We ran DFT (r2SCAN) on the (10-10) surface of Ni2AuIn (P6mm) (5.8 Å film) and found that its E$_{vac}$ − E$_{F}$ is 4.38 eV.

We ran DFT (r2SCAN) on a slab cut parallel to the (110) plane of Ba$_{2}$SrZn (around 8 angstroms thick, outermost barium swapped out for rubidium) and found that its E$_{vac}$ − E$_{F}$ is 2.15 eV.

When the (110) ScZrRuIr surface (F$\bar{4}$3m) (t$_{film}$ = 9.1 Å) is calculated with r2SCAN+SOC, the E$_{vac}$ − E$_{F}$ is 4.23 eV.

We ran GAM on the (11-20) surface of BaZnSn (P63/mmc) (7.0 Å film) and found that its E$_{vac}$ − E$_{F}$ is 3.33 eV.

We ran DFT (r2SCAN) on the (100) Mg$_{2}$B surface (C2/m) (t$_{film}$ = 10.8 Å) and found that its E$_{vac}$ − E$_{F}$ is 3.55 eV.

When a slab cut parallel to the (11$\bar{2}$0) plane of La$_{2}$PtPd (~8 Å thick ({110} of the parent cubic lattice), outermost La replaced by Y) is calculated with DFT (r2SCAN), the E$_{vac}$ − E$_{F}$ is 3.56 eV.

When the (110) TiPt$_{2}$CuAl$_{2}$ surface (P2/m) (t$_{film}$ = 11.3 Å) is calculated with hybrid DFT (HSE06), the E$_{vac}$ − E$_{F}$ is 4.43 eV.

We ran DFT (r2SCAN) on the (110) Pd$_{5}$Zn$_{4}$Al surface (P4/mmm) (t$_{film}$ = 4.4 Å) and found that its E$_{vac}$ − E$_{F}$ is 4.57 eV.

We ran hybrid DFT (HSE06) on the (10-10) surface of CoPt (P-3m1) (4.6 Å film) (remark: doubtful: the cells may differ in a second way, such as a distortion that only some of them made, so their differences needn't come from the stated change) and found that its E$_{vac}$ − E$_{F}$ is 5.19 eV.

We ran DFT-PBEsol on the (11-20) surface of Li2CaAg2As2 (R-3m) (11.0 Å film) (remark: doubtful) and found that its E$_{vac}$ − E$_{F}$ is 4.39 eV.

We ran DFT-PBEsol on the (100) Hf$_{2}$TiCrN$_{4}$ surface (I$\bar{4}$m2) (t$_{film}$ = 10.9 Å) and found that its E$_{vac}$ − E$_{F}$ is 2.94 eV.

We ran r2SCAN+SOC on the (101) Hf$_{2}$Ti$_{4}$In$_{2}$C surface (I4/mmm) (t$_{film}$ = 19.6 Å) and found that its E$_{vac}$ − E$_{F}$ is 4.35 eV.

When the (001) Ag$_{4}$Cu$_{5}$ surface (P$\bar{1}$) (t$_{film}$ = 5.8 Å) is calculated with DFT-PBEsol (remark: doubtful), the E$_{vac}$ − E$_{F}$ is 4.31 eV.

When the (110) Pd$_{2}$P surface (Cmc2$_{1}$) (t$_{film}$ = 7.9 Å) is calculated with BEEF-vdW (remark: doubtful: the cells may differ in a second way, such as a distortion that only some of them made, so their differences needn't come from the stated change), the E$_{vac}$ − E$_{F}$ is 5.01 eV.

We ran r2SCAN+D3(BJ)-ATM on the (11$\bar{2}$0) Ba$_{2}$PtGa surface (R3m) (t$_{film}$ = 9.0 Å) and found that its E$_{vac}$ − E$_{F}$ is 2.52 eV.

We ran DFT (r2SCAN) on the (11$\bar{2}$0) Ti$_{4}$C$_{3}$O surface (R$\bar{3}$m) (t$_{film}$ = 6.1 Å) and found that its E$_{vac}$ − E$_{F}$ is 3.53 eV.